{"compound": "rhombohedral Ti3InN", "space_group": "R-3m", "system": "Cd_Ti defect, substituted fraction x = 1/21", "method": "PET-OMat-S (machine-learned potential)", "substitutional energy [eV]": 2.55}
{"compound": "tetragonal NiCu3", "space_group": "I4/mmm", "method": "DFT (PBEsol)", "DOS near E_F (about ±0.4 eV) [states/eV per atom]": 0.608}
{"compound": "orthorhombic SrAg2GeS4 (010) surface", "space_group": "Pmn2_1", "system": "t_film = 13.0 Å", "method": "hybrid DFT (HSE06)", "calculated electronic band gap [eV]": 2.78, "measured": "bulk SrAg2GeS4 (tetragonal): band gap 1.73 eV"}
{"compound": "monoclinic Sc3Te4 (110) surface", "space_group": "C2/m", "system": "t_film = 7.8 Å", "method": "DFT (LDA)", "remark": "doubtful: it includes the strain energy of another functional's geometry", "surface energy [J/m²]": 0.78}
{"compound": "triclinic VNCl4", "space_group": "P-1", "system": "neutral Cl_N defect, relative to the pure elements, supercell of 36 atoms", "method": "vdW-DF2", "remark": "doubtful: it includes the strain energy of another functional's geometry", "ΔE_f [eV]": -0.64}
{"compound": "BaZn2AlGe", "space_group": "I4mm", "system": "(100) surface, 11.1 Å film", "method": "HISS+SOC", "remark": "doubtful: it includes the strain energy of another functional's geometry", "surface energy [J/m²]": 0.81}
{"compound": "Fe2AlCd11", "space_group": "Cm", "method": "DFT (r2SCAN)", "mean Al–neighbor distance (11 nearest neighbors) [Å]": 3.040, "mean Cd–neighbor distance (11 nearest neighbors) [Å]": 3.059}
{"compound": "Sr3Ta2O7", "space_group": "I4/mmm", "system": "Bi substituting for Ta, 1 in 4", "method": "DFT (PBEsol)", "substitutional energy [eV]": 4.33}